DFT results

According to r2SCAN, CaSr3S4 (space group P4/mmm) has a density of 3.363 g/cm³, a mean distance to the nearest neighbour of 2.937 Å, a lattice constant a of 4.226 Å, a lattice constant c of 11.93 Å and a mean distance from the Ca site to its 6 nearest neighbours of 2.960 Å.
At the HSE06 level, CsNCO (space group R3m) shows a density of 2.628 g/cm³, a mean distance to the nearest neighbour of 1.690 Å, a lattice constant a of 4.777 Å, a lattice constant c of 16.78 Å and a mean distance from the Cs site to its 6 nearest neighbours of 3.186 Å.
According to r2SCAN, Nb5Cu (space group Cmmm) has a density of 8.589 g/cm³, a mean distance to the nearest neighbour of 2.760 Å, a lattice constant a of 4.531 Å, a lattice constant b of 13.36 Å, a lattice constant c of 3.373 Å and a mean distance from the Nb site to its first shell of neighbours of 2.976 Å.
According to r2SCAN, Ca3SeSi3 (space group Cmmm) has a density of 2.128 g/cm³, a mean distance to the nearest neighbour of 2.575 Å, a lattice constant a of 5.897 Å, a lattice constant b of 13.63 Å, a lattice constant c of 5.503 Å and a mean distance from Si to its nearest neighbour of 2.161 Å.
At the r2SCAN level, Ta5NbC4 (space group P4/m) shows a density of 14.42 g/cm³, a mean distance to the nearest neighbour of 2.317 Å, a lattice constant a of 6.184 Å, a lattice constant c of 3.148 Å, a mean distance from Nb to its 4 nearest neighbours of 2.379 Å and a mean distance from Ta to its 4 nearest neighbours of 2.372 Å.
Experimentally, NiO (Fm-3m) has a density of 6.8 g/cm³ (crystallised). At the r2SCAN level, NiO (nickelous oxide) (space group P3m1) shows a density of 5.624 g/cm³, a mean distance to the nearest neighbour of 1.917 Å, a lattice constant a of 3.096 Å and a mean distance from the Ni site to its 4 nearest neighbours of 1.930 Å.
At the PBEsol level, MgSn2Bi2 (space group Cmc21) shows a density of 8.069 g/cm³, a mean distance to the nearest neighbour of 3.067 Å, a lattice constant a of 5.552 Å, a lattice constant b of 16.48 Å, a lattice constant c of 6.113 Å and a mean distance from Bi to its 6 nearest neighbours of 3.156 Å.
At the r2SCAN level, Zr4ZnSn (space group I422) shows a density of 7.035 g/cm³, a mean distance to the nearest neighbour of 2.861 Å, a lattice constant a of 6.853 Å, a lattice constant c of 5.518 Å and a mean distance from the Zn site to its 10 nearest neighbours of 2.913 Å.